Simulation summary

formula & symmetry & case & method & remark & result \\
\hline
ordered Hf$_{0.5}$Zr$_{0.5}$O$_{2}$ & Pc & vacancy–Ga defect pair ($\mathrm{Vac_{O}}$–$\mathrm{Ga_{Hf}}$), polar orthorhombic phase, Hf and Zr in alternate (001) planes, charge +2, spin 1/2, on the O site with 2 Hf and 1 Zr at a mean 2.11 Å, about C1 symmetry, nucleus: Ga with 5 O at 1.88 to 2.12 Å, part of the defect, 2.01 Å from the atom with the most spin & DD-PBE0 on HSE06 geometries & the sign means little, as η is near 1 & ⁶⁹Ga quadrupole coupling constant 18.6 MHz \\
Ru at the Σ9 (221)[1-10] symmetric tilt grain boundary in fcc Ir & - & substituting for Ir, 2.25 solute atoms per nm² & LAK + Landauer transport & the same calculation in r2SCAN missed its lab check on pure metals' clean boundaries; may not be converged & excess specific resistance relative to the clean boundary 0.023 fΩ m²; RA 0.698 fΩ m²; electron reflection coefficient R (mean) 57.4 %; conductance per area from the Landauer formula 0.8223 ×10¹⁵ S/m² \\
α-cristobalite SiO2(101) with 4.9 single silanols per nm² & - & etch step (*NH)SiF(CH3)2 + H2O(g) → *NH2 + SiF(CH3)2(OH)(g) (H2O breaking the last Si-N back bond), 1.63 nm² cell & transition-state theory on HSE06-D3(BJ)//r2SCAN+rVV10 & r2SCAN+rVV10 missed its lab check on barriers & log10 of the rate of passage through the TS in s⁻¹ per free site from the gas-phase reactant at 1 Torr and 25 °C -9.1; log10 of the rate of passage through the TS in s⁻¹ per free site from the gas-phase reactant at 1 Torr and 250 °C -4.2; log10 of the rate of passage through the TS in s⁻¹ per free site from the gas-phase reactant at 1 Torr and 600 °C -1.5; log₁₀[k(25 °C)/s⁻¹] for reaction from the adsorbed complex -6.2; log₁₀[k(250 °C)/s⁻¹] for reaction from the adsorbed complex 1.9; log₁₀[k(600 °C)/s⁻¹] for reaction from the adsorbed complex 6.3 \\
AlN(10-10), with one NH2 on each top Al and one H on each top N & - & reaction N-AlCl2* + NH2 → N-AlCl(NH2)* + Cl (ligand's substitution by a radical; following N-H* + AlCl3 → N-AlCl2* + HCl; the grafted Al is bonded to one N and two NH2 of the surface), 0.93 nm² cell & transition-state theory on r2SCAN+rVV10 & not checked against measurements; a barrierless path may exist; the products lie above the transition state & log10(k$_{f}$/s⁻¹) at 300 °C starting from the adsorbed pre-reaction complex 6.8; log10(k$_{f}$/s⁻¹) at 400 °C starting from the adsorbed pre-reaction complex 7.5 \\
reaction RhCp(CO)2* + O* → RhCp(CO)* + CO2* on Rh(211) precovered with 7.9 O per nm² & - & A = 1.78 nm² & rev-vdW-DF2 & the layer rearranges into a higher form than its reference, and a lower one may exist; the barrier may be too low, as DFT didn't follow the whole path & d(Rh–C) at the transition state for the bond being cleaved 2.10 Å; r(C···O) of the newly forming bond in the transition structure 1.64 Å; absolute value of the transition-state imaginary frequency, frozen slab 405 1/cm; total net Bader charge of the adsorbed species in the TS geometry -0.62 e; change in forward activation energy on including zero-point energy -0.01 eV \\
Ni at the (11-21)[1-100] symmetric tilt grain boundary in hcp Ru & - & 1.19 solute atoms per nm² & PBEsol & the same calculation in r2SCAN missed its lab check & E$_{seg}$ at the most stable site (reference: most stable site in bulk Ru, negative = bound) -0.42 eV \\
antipolar orthorhombic (Pbca) ZrO2 with Be on 3.12% of the cation sites and compensating vacancies on 1.56% of the O sites & - & clamped to the polar phase's (111) plane at 0% biaxial strain, in its own lowest orientation, one quasi-random Zr31BeO63 cell & r2SCAN & not checked against measurements & shortest lattice parameter of the pseudocubic cell 5.060 Å; intermediate pseudocubic lattice constant 5.108 Å; longest edge of the pseudocubic cell 5.284 Å \\
clean α-Al$_{2}$O$_{3}$(0001) surface & - & ordered monolayer of the phosphonic acid C7H9O3P (R-PO(OH)2 → RPO3H* + H*, R = benzyl, H* on a surface anion), surface density 3.41 molecules per nm², 2 in each cell & optB88-vdW on rev-vdW-DF2 geometries & this kind of calculation missed its lab check; such changes were mostly too negative; protons moved, so the layer isn't quite the equation's product; includes a rearrangement of the surface & Φ$_{coated}$ − Φ$_{uncoated}$ (step in E$_{vac}$ at zero band bending) -0.25 eV \\
amorphous indium-zinc oxide (1:1 In:Zn) & - & In atom (bonded to 5 O and 1 H; to 5 O without the defect; 1.93 Å from the defect) at interstitial H (charge -1; as H on metal; nearest metals Zn at 1.6 Å, In at 1.9 Å, Zn at 2.2 Å, In at 3.2 Å and In at 3.2 Å) & HSE06 on r2SCAN geometries & such values missed their lab check, which had only other elements; a learned potential made the glass; usually not the lowest form at this charge & ¹¹⁵In C_Q -77 MHz \\
CH$_{3}$C(O)O* dissociation to CH$_{3}$CO* + O* at the (111) surface of platinum & - & - & r2SCAN+rVV10//rev-vdW-DF2 & not checked against measurements & energy change of the surface reaction, each species adsorbed on its own 0.54 eV \\
amorphous In-Ga oxide (In:Ga = 1:2) & - & Ga atom (bonded to 5 O; 3.81 Å from the defect) at an O vacancy (charge +2; the missing O was bonded to 3 Ga; nearest metals Ga at 1.8 Å, Ga at 2.1 Å, Ga at 2.8 Å, In at 3.1 Å and Ga at 3.5 Å) & r2SCAN & not checked against measurements; a learned potential made the glass; without the cell's charged background, about 0.2 eV higher per unit of positive charge; with the core hole its sign may differ & ΔE$_{B}$(Ga 1s, initial state) with respect to the pristine-film Ga average -0.25 eV; Ga 1s BE shift (initial state only, same atom, defective minus pristine) -0.03 eV \\
amorphous In-Ga-Zn-O (In:Ga:Zn = 1:3:6) & - & Ga atom (bonded to 4 O; 2.55 Å from the defect) at an O vacancy (charge +2; the missing O was bonded to 1 Ga and 2 Zn; nearest metals Zn at 2.3 Å, Zn at 2.4 Å, Ga at 2.5 Å, Zn at 2.9 Å and Ga at 3.0 Å) & LAK on r2SCAN geometries & such values missed their lab check; a learned potential made the glass & nuclear quadrupole coupling constant C_Q of ⁷¹Ga 25.6 MHz \\
Pd2Al3 & P-3m1 & D513 structure, in shear on (10-11) along [-12-10], other stresses relaxed & r2SCAN & the indices depend on the axes' setting, which may be turned 180° about c from the usual one & stored elastic energy under 21% shear deformation 148.9 meV per atom \\
B1 magnesium oxide & - & vacancy–Ga defect pair ($\mathrm{Vac_{O}}$–$\mathrm{Ga_{Mg}}$), charge 0, spin 1/2, about C4v symmetry, nucleus: Ga with 5 O at 2.23 to 2.34 Å, part of the defect and with the most spin & HSE06 & the isotropic part lacks core polarization & isotropic hf interaction constant a of ⁶⁹Ga 5500 MHz; ⁶⁹Ga anisotropic hyperfine parameter b (A∥ = a + 2b) -6.59 MHz \\
hydroxylated hexagonal La2O3(0001), with 10.0 OH per nm² & - & reaction O-H* + Hf(NMe2)4 → O-Hf(NMe2)3* + HNMe2 (first ligand exchange), 1.20 nm² cell & rev-vdW-DF2//r2SCAN+rVV10 & r2SCAN+rVV10 missed its lab check on barriers; the path ends above the lowest product, and the step's own rise may be far lower & overall energy barrier including desorption (largest rise from any state to a later one) 0.47 eV \\
SiH$_{2}$Cl–Cl bond-breaking step SiH$_{2}$Cl$_{2}$* → SiH$_{2}$Cl* + Cl* on Si-terminated CoSi$_{2}$(111) with 1.3 iPr-amd nm⁻² preadsorbed & - & 1.49 nm² cell, iPr-amd: N,N'-diisopropylacetamidinate & RPBE//rev-vdW-DF2 & the clean surface was searched harder than the layer; the clean surface's cell may differ in width & transition-state destabilization relative to the clean surface, both energies referenced to the gas (positive = less stable) 0.99 eV \\